{"compound": "Mg4S3Te", "space_group": "Pm, monoclinic", "method": "PBE0@PBE", "calculated direct gap Eg,dir [eV]": 3.659}